r²SCAN gives Zn8AgCa3 [No. 160] an average QTAIM charge of Ca of 1.30 e, an average QTAIM charge of Ag of -0.41 e and an average QTAIM charge of Zn of -0.44 e.
r²SCAN+U predicts that NbTi3O8 [No. 12] has an average QTAIM charge of Ti of 2.33 e, an average QTAIM charge of Nb of 2.88 e and an average QTAIM charge of O of -1.23 e.
r²SCAN+rVV10 gives Nb3Te5 [No. 1] an average QTAIM charge of Nb of 1.14 e and an average QTAIM charge of Te of -0.68 e.
r²SCAN gives Sc15C19 [P4/mnc] an average QTAIM charge of Sc of 1.73 e and an average QTAIM charge of C of -1.36 e.
r²SCAN predicts that Bi2YbO4Br [No. 123] has an average QTAIM charge of Yb of 2.20 e, an average QTAIM charge of Bi of 1.86 e, an average QTAIM charge of O of -1.30 e and an average QTAIM charge of Br of -0.72 e.
r²SCAN predicts that Na4GeS4 [P-421c] has an average QTAIM charge of Na of 0.85 e, an average QTAIM charge of Ge of 1.43 e and an average QTAIM charge of S of -1.21 e.
r²SCAN+rVV10 gives La4AuO4I3 [Amm2] an average QTAIM charge of La of 2.05 e, an average QTAIM charge of Au of -0.72 e, an average QTAIM charge of O of -1.35 e and an average QTAIM charge of I of -0.69 e.
r²SCAN gives InPt6Ba2Si [No. 12] an average QTAIM charge of Ba of 1.38 e, an average QTAIM charge of Pt of -0.79 e, an average QTAIM charge of In of 0.62 e and an average QTAIM charge of Si of 1.39 e.
r²SCAN gives SnPt3Ba3 [No. 63] an average QTAIM charge of Ba of 1.21 e, an average QTAIM charge of Pt of -1.17 e and an average QTAIM charge of Sn of -0.12 e.
r²SCAN gives PtCdLa2O6 [No. 14] an average QTAIM charge of La of 2.16 e, an average QTAIM charge of Cd of 1.30 e, an average QTAIM charge of Pt of 1.55 e and an average QTAIM charge of O of -1.20 e.
r²SCAN gives PdOsZr2Sb2 [No. 122] an average QTAIM charge of Zr of 1.63 e, an average QTAIM charge of Os of -1.55 e, an average QTAIM charge of Pd of -1.20 e and an average QTAIM charge of Sb of -0.26 e.
r²SCAN predicts that Zr6CO2N3 [C2/m] has an average QTAIM charge of Zr of 1.89 e, an average QTAIM charge of C of -2.28 e, an average QTAIM charge of O of -1.53 e and an average QTAIM charge of N of -1.99 e.